Computed values

Q: What does GGA-PBEsol give for Mg3Zn5S7Se [P3m1]?
A: The harmonic average of the effective mass of holes over crystal directions is 0.441 m_0.